Crystal & Space group & Method & Interband ε2 (3 eV) & Interband ε2 (5 eV) \\
\hline
InSc₂ & P6₃/mmc, hexagonal & r2SCAN & 12 & 7.0 \\